Calculated properties

crystal; symmetry; system; functional; result
C14 Zn₂Ti; P6₃/mmc, No. 194; (101̄0) facet; r2SCAN; surface formation energy 1.79 J/m²
Ti5Ga3O; P63/mcm; -; r2SCAN+DMFT at 600 K with a fixed double counting; magnetic-ion contribution to the states at the poorer edge of the DMFT gap (0 if there is no gap or a wide band sets it) 0.00 %
PbP2S6; R3; -; AMSET (on r2SCAN's bands); "electron drift mobility in the PV cell 18.4 cm2/V·s; hole mobility in the cell 15.9 cm2/V·s"
cubic perovskite NbBaO₃; -; (100) facet; r2SCAN; surface formation energy 1.27 J/m²